formula & case & method & remark & ω_harm (lowest mode of the band) [cm⁻¹] & highest harmonic frequency in the band [cm⁻¹] & ω_harm for an E-field along the surface normal [cm⁻¹] & IR frequency in the harmonic approximation, with the E-field along the surface [cm⁻¹] \\
\hline
β-Si3N4(0001) with 6.0 NH2 and 6.0 NH per nm² & band of the scissor of NH2 bonded to Si (3 modes per cell) at the reacting site before the step N-H* + Mo(NtBu)2(NMe2)2 → N-Mo(NtBu)2(NMe2)* + HNMe2, 1.5 nm² cell & r2SCAN+rVV10 & such values missed their lab check in r2SCAN+rVV10 & 1525 & 1532 & 1532 & 1525 \\